Simulation summary

compound  system  functional  remark  ²⁷Al Fermi contact coupling A_iso [MHz]  ²⁷Al dipolar hyperfine coupling b (A_∥ = a_iso + 2b) [MHz]
w-aluminum nitride  aluminum-site hafnium neighboring the nitrogen self-interstitial, charge +1, spin 1/2, about C1 symmetry, nucleus: Al with 4 N at 1.80 to 1.86 Å, 1.8 Å from the atom with the most spin  DFT-HSE06  the isotropic part lacks core polarization  -6.96  2.02